formula  space group  case  theory  remark  classical activation energy for electron capture at charge +2, from the CC diagram [eV]
monoclinic HfO2  P21/c  F on O's site next to a vacancy of O, on the O site with 4 Hf neighbours at a mean 2.20 Å and the O site with 3 Hf neighbours at a mean 2.08 Å, net spin 1 μB at charge +2 and 0 μB at charge +1, in a metastable form at charge +2  DFT (r2SCAN)  the pair isn't bound at some charges; from an extrapolated curve; such barriers missed their lab check, and real ones can be far lower  0.27